Computed values

* thallium molybdenum oxide Tl<sub>4</sub>MoO<sub>5</sub> (I4): DD-r²SCANH with spin-orbit coupling theoretical bandgap energy 2.99 eV
* ScCr3Se4S2 (P-1): r²SCAN theoretical bandgap energy 0.40 eV